When a substitutional P impurity at the S site in a sheet of TiSnSSe3 (on 1 of 6 sublattice sites) is calculated with PBE, the unit-cell parameter a is 3.607 Å, the length of lattice vector b is 6.566 Å, the distance between the outermost atomic planes is 3.295 Å, the ⟨d⟩ from the doped site to its 2 NNs is 2.428 Å and the change in the in-plane area per atom is -0.900 %.

We ran r2SCAN+D3(BJ) on Sb substituting for Se (site 1 of 3) in Mo2SSe3 [P3m1] (1 in 12) and found that its unit-cell parameter a is 3.271 Å, its cell parameter along the c axis is 12.96 Å, its ⟨d⟩ from the doped site to its 3 NNs is 2.754 Å and its ΔV/V (per-atom volumes) is 1.243 %.

We ran PBEsol on orthorhombic ordered Hf0.5Ti0.5O2 [P21212, #18] and found that its unit-cell parameter a is 4.705 Å, its length of lattice vector b is 5.080 Å, its cell parameter along the c axis is 5.627 Å, its D_calc is 7.168 g/cc, its nearest-neighbor distance averaged over all atoms is 1.960 Å and its shortest interatomic distance is 1.898 Å. As measured, Hf0.5Ti0.5O2 (Pbcn) has a density of 7.21 g/cm³.

When orthorhombic CoNiSi2 [Pmn21, #31] is calculated with PBEsol, the unit-cell parameter a is 3.124 Å, the length of lattice vector b is 5.179 Å, the cell parameter along the c axis is 5.729 Å, the D_calc is 6.226 g/cc, the nearest-neighbor distance averaged over all atoms is 2.256 Å and the shortest interatomic distance is 2.243 Å.

We ran PBEsol on monoclinic ordered MoGe1.25Si0.75 [Pm, #6] and found that its unit-cell parameter a is 6.231 Å, its length of lattice vector b is 3.381 Å, its cell parameter along the c axis is 8.506 Å and its β (conventional cell) is 90.16 degrees.

When rhombohedral MgZr [R-3m, #166] is calculated with r2SCAN, the unit-cell parameter a is 3.068 Å, the cell parameter along the c axis is 16.48 Å, the D_calc is 4.283 g/cc, the nearest-neighbor distance averaged over all atoms is 3.068 Å and the shortest interatomic distance is 3.068 Å.

When α-GaN is calculated with PBE, the unit-cell parameter a is 3.221 Å, the cell parameter along the c axis is 5.248 Å, the D_calc is 5.897 g/cc, the nearest-neighbor distance averaged over all atoms is 1.969 Å and the shortest interatomic distance is 1.969 Å. Experimentally, it has a = 3.19, c = 5.18 Å (2H) and a density of 6.095 g/cm³ (wurtzite, 300 K).

When a substitutional Ce impurity at the Mg site in AuCu3-type MgPd3 (25% Ce doping) is calculated with r2SCAN, the unit-cell parameter a is 3.981 Å, the ⟨d⟩ from the doped site to its 12 NNs is 2.850 Å and the ΔV/V (per-atom volumes) is 3.817 %.

When monoclinic YSc4N5 [C2/m, #12] is calculated with PBEsol, the unit-cell parameter a is 10.68 Å, the length of lattice vector b is 3.220 Å and the cell parameter along the c axis is 7.900 Å.

When a substitutional Pt impurity at the Ag site in Heusler LiAg2Sn [Fm-3m, #225] (on 1 of 16 sublattice sites) is calculated with PBE, the unit-cell parameter a is 6.662 Å, the ⟨d⟩ from the doped site to its 8 NNs is 2.802 Å and the ΔV/V (per-atom volumes) is -0.980 %.

When β-tin Si [I41/amd] is calculated with PBE, the unit-cell parameter a is 4.807 Å and the cell parameter along the c axis is 2.657 Å.

We ran LDA on a substitutional I impurity at the Se site in rhombohedral ordered Cd0.5Zn0.5S0.5Se0.5 [R3m, #160] (on 1 of 7 sublattice sites) and found that its unit-cell parameter a is 4.063 Å, its cell parameter along the c axis is 19.88 Å, its ⟨d⟩ from the doped site to its 4 NNs is 2.825 Å and its ΔV/V (per-atom volumes) is 3.705 %.